First-principles data

hybrid DFT (HSE06) run on CaMg₃Te₄ (space group Pm3̄m) (remark: doubtful: it includes the strain energy of another functional's geometry) finished: ΔH_mix relative to CaTe (Fm3̄m) and MgTe (Fm3̄m) = 46.27 meV/atom